Computed values

At the r2SCAN meta-GGA level, heavily Cd-doped 4H-SiC (P6_3mc) with 2.78% substitution on the C sublattice (1.3×10²¹ cm⁻³) (neutral dopants repeated periodically, hexagonal (h) site with 4 Si neighbors, r2SCAN lattice constants of the undoped host, site symmetry 3m) (remark: not checked against measurements; another form is close in energy, and other methods may prefer it) shows a ⟨d_NN⟩ around Cd of 2.269 Å, a smallest first-neighbour distance around cadmium of 2.244 Å, a longest first-neighbour distance around the cadmium atom of 2.277 Å, a displacement of the Cd atom from its ideal lattice site of 0.09 Å, a mean NN distance d_NN of the replaced atom (undoped host) of 1.886 Å and a mean stress-free linear lattice strain of 0.906 %.